Calculated properties

r2SCAN+rVV10 run on ScHf(CN₂)₂N (P6₃/mmc) finished: ΔHf = -0.9 eV/atom
r2SCAN+U+rVV10 run on Mg2GeSiO6 (I212121), no spin finished: ΔHf = -2.8 eV/atom
r²SCAN run on MgV₂O₅ (Cmcm) finished: density = 3.40 g/cm^3, E_hull (compound itself excluded from the hull) = 32 meV/atom, E_coh per atom = 5.89 eV/atom
r²SCAN run on Fe6CoRhPt (P-3m1), (01-11) surface finished: surface energy per unit area = 2.4 J m⁻²
HSE run on rhombohedral FeF₃ (R3̄c) finished: calculated Eg (direct) = 5.54 eV, density = 3.36 g/cm^3 [experiment: density 3.52 g/cm³ (D0_12)]
r²SCAN run on CuCr₄VS₈ (110) (Pmma), same facet, different termination finished: surface energy per unit area = 0.7 J m⁻²
r²SCAN run on ZrPt₄Al (I4/mmm) finished: ΔHf = -1.1 eV/atom
r²SCAN run on LuTcN3 (Pnma) finished: density = 9.46 g/cm^3, E_hull (compound itself excluded from the hull) = 198 meV/atom, E_coh per atom = 5.69 eV/atom, density of states at the Fermi level = 0.34 per eV per atom